First-principles data

Si-I, carbon–vacancy pair (C(Si)–V(Si)), charge +1, spin 1/2, about C3v symmetry, nucleus: Si with 4 Si at 2.35 to 2.36 Å, 4.06 Å from the atom with the most spin, mean of 3 alike
functional: PBEsol on HSE06 geometries
remark: sensitive to the k-mesh; the isotropic part lacks core polarization
isotropic ²⁹Si hyperfine coupling a: 2.37 MHz
axial ²⁹Si hyperfine coupling b (A∥ = a + 2b): -0.87 MHz